Calculated properties

## Ca2La3Ni2 (space group C2/m, no. 12)
DFT (r2SCAN) results
DOS at the Fermi level: 0.57 per eV per atom

## Pd2PtAu (space group R3m)
DFT (r2SCAN) results
DOS at E_F with SOC: 1.20 per eV per atom